{"compound": "Ti(CO3)2", "space_group": "P21/c", "method": "r²SCANh", "cell volume per atom [Å³ per atom]": 11.6}